First-principles data

* TaRuRhGe [I-4m2], (100) surface, 4.0 Å film: r²SCAN+D3(BJ) WF 4.37 eV
* RuNiAl₁₂ intermetallic [Amm2], neutral Ru-on-Al antisite defect (Ru_Al) (next to 10 Al and 1 Ru), supercell of 42 atoms: HSE06 hybrid DFT electronic DOS in a window of about ±0.4 eV centered on the Fermi energy 0.298 states/eV per atom